DFT results

crystal  symmetry  system  theory  computed band gap [eV]
Y2ScAlO6 (yttrium scandium aluminum oxide)  R-3, #148  lattice parameters set to La2ScAlO6 values  HSE06  6.00